First-principles data

the reaction Ta(NH3)Br3* → Ta(HBr)(NH2)Br2* on N-terminated ε-TaN(10-11) | optB88-vdW//rev-vdW-DF2 (remark: the same calculation in rev-vdW-DF2 missed its lab check; only an estimate, as no saddle converged) | transition-state energy relative to the adsorbed reactant: 1.93 eV
decomposition of adsorbed CHCHCHCCH to adsorbed CHCHCCH and adsorbed CH on Al-terminated θ-CuAl2(001) | r2SCAN+rVV10//rev-vdW-DF2 (remark: the same calculation in rev-vdW-DF2 missed its lab check) | transition-state energy relative to the adsorbed reactant: 1.36 eV
reaction Hf(NH3)CpCl2* → Hf(NH3)CpCl* + Cl* on Hf/N-terminated HfN(100) | rev-vdW-DF2 (remark: this method missed its lab check; the program warned about an electronic state) | transition-state energy relative to the adsorbed reactant: 0.43 eV
surface reaction TiF* → Ti* + F* on the N/Ti-terminated TiN(100) surface | rev-vdW-DF2 (remark: this method missed its lab check) | transition-state energy relative to the adsorbed reactant: 1.32 eV
hydrogen transfer from adsorbed SiHN(C(CH3)(NCH3))(CH3) to the Ru/Si-terminated CsCl-type RuSi(110) surface leaving adsorbed SiN(C(CH3)(NCH3))(CH3) | rev-vdW-DF2 (remark: this method missed its lab check) | transition-state energy relative to the adsorbed reactant: 1.29 eV
reaction MoH(Cp)* → Mo(Cp)* + H* on Mo(321) | optB88-vdW//rev-vdW-DF2 (remark: the same calculation in rev-vdW-DF2 missed its lab check) | transition-state energy relative to the adsorbed reactant: 0.18 eV
H-transfer step from adsorbed CH3CCH2 to the W(110) surface, CH3CCH2* → CH3CCH* + H* | RPBE//rev-vdW-DF2 (remark: the saddle is mainly another motion than the bond's breaking) | transition-state energy relative to the adsorbed reactant: 0.02 eV
reaction CoCp2* → Co(cyclo[CCHCHCHCH])(Cp)* + H* on Co/Si-terminated CoSi(100) | r2SCAN+rVV10//rev-vdW-DF2 (remark: the same calculation in rev-vdW-DF2 missed its lab check; the energy of spin polarization is rev-vdW-DF2's; the slab's lower magnetic state isn't used) | transition-state energy relative to the adsorbed reactant: 0.09 eV
dissociation of adsorbed H2 to 2 adsorbed H atoms on the Si termination of tetragonal WSi2(112) | optB88-vdW//rev-vdW-DF2 (remark: the same calculation in rev-vdW-DF2 missed its lab check) | transition-state energy relative to the adsorbed reactant: 0.72 eV | ETS − E(gas-phase reactant): 0.64 eV
H-transfer step from adsorbed CH3N to the Ru(10-11) surface, CH3N* → CH2N* + H* | rev-vdW-DF2 (remark: this method missed its lab check) | transition-state energy relative to the adsorbed reactant: 0.72 eV
dissociation of adsorbed Mo(NH2)Br into adsorbed Mo(NH2) and Br on Mo/N-terminated β-Mo2N(001) | RPBE//rev-vdW-DF2 (remark: the program warned about an electronic state; the top lies below the separated reactants or products) | transition-state energy relative to the adsorbed reactant: 0.67 eV
*AlClI → *AlI + *Cl on Al3Ta(110) (Al-terminated) | rev-vdW-DF2 (remark: this method missed its lab check) | transition-state energy relative to the adsorbed reactant: 0.49 eV
*SiF2N(CH3)2 → *SiFN(CH3)2 + *F on Mo3Si(110) (Si-terminated) | optB88-vdW//rev-vdW-DF2 (remark: the same calculation in rev-vdW-DF2 missed its lab check) | transition-state energy relative to the adsorbed reactant: 0.80 eV
dissociation of adsorbed SiIN(CH3)2 into adsorbed N(CH3)2 and SiI on the Si-terminated C54 TiSi2(111) surface | optB88-vdW//rev-vdW-DF2 (remark: the same calculation in rev-vdW-DF2 missed its lab check) | transition-state energy relative to the adsorbed reactant: 0.57 eV
reaction Ir(EtCp)(cod)* → Ir(cyclo[C(CHCH3)CHCHCHCH])(cod)* + H* on Al/Ir-terminated IrAl(110), cod: 1,5-cyclooctadiene | r2SCAN+rVV10//rev-vdW-DF2 (remark: the same calculation in rev-vdW-DF2 missed its lab check) | transition-state energy relative to the adsorbed reactant: 0.60 eV | ETS − E(gas-phase reactant): -0.55 eV
surface reaction CH3N(CH2)CHO_ads → CH3NCHO_ads + CH2_ads over Cu(111) | r2SCAN+rVV10//rev-vdW-DF2 (remark: the same calculation in rev-vdW-DF2 missed its lab check) | transition-state energy relative to the adsorbed reactant: 1.09 eV
*AlBrCl2 → *AlCl2 + *Br on the Al/Sc-terminated Al3Sc(111) facet | optB88-vdW//rev-vdW-DF2 (remark: the same calculation in rev-vdW-DF2 missed its lab check) | transition-state energy relative to the adsorbed reactant: 0.10 eV | ETS − E(gas-phase reactant): -1.89 eV
*SiCl2N(CH3)2 → *SiClN(CH3)2 + *Cl on the Ni/Si-terminated NiSi(111) facet | r2SCAN+rVV10//rev-vdW-DF2 (remark: the same calculation in rev-vdW-DF2 missed its lab check) | transition-state energy relative to the adsorbed reactant: 0.86 eV
the reaction Al(CH3CH(CH2)CH3)3Cl* → Al(CH3CH(CH2)CH3)3* + Cl* on Al/Ni-terminated NiAl(110) | r2SCAN+rVV10//rev-vdW-DF2 (remark: the same calculation in rev-vdW-DF2 missed its lab check) | transition-state energy relative to the adsorbed reactant: 0.52 eV
the reaction CH2CHCH* → CHCHCH* + H* on Si-terminated TaSi2(10-12) | optB88-vdW//rev-vdW-DF2 (remark: the same calculation in rev-vdW-DF2 missed its lab check) | transition-state energy relative to the adsorbed reactant: 0.68 eV
*CH2CN → *CHCN + *H on CoSi2(111) (Si-terminated) | optB88-vdW//rev-vdW-DF2 (remark: the same calculation in rev-vdW-DF2 missed its lab check) | transition-state energy relative to the adsorbed reactant: 0.98 eV
bond cleavage in adsorbed SiCl2I yielding SiClI* + Cl* on the Mo/Si termination of tetragonal MoSi2(110) | rev-vdW-DF2 (remark: this method missed its lab check) | transition-state energy relative to the adsorbed reactant: 0.08 eV
CHCHCHCHCH* → CHCHCH* + C2H2* on Al/Rh-terminated RhAl(110) | RPBE//rev-vdW-DF2 | transition-state energy relative to the adsorbed reactant: 0.93 eV
CH3CH(CH3)O ligand loss from Al(CH3CH(CH3)O)(C2H5)* to give Al(C2H5)* and CH3CH(CH3)O* on aluminum-terminated γ-TiAl(110) | optB88-vdW//rev-vdW-DF2 (remark: the same calculation in rev-vdW-DF2 missed its lab check) | transition-state energy relative to the adsorbed reactant: 0.54 eV